- monoclinic PaLa2K3S6 (C2/m): HSE06 hybrid DFT computed band-gap energy 0.0 eV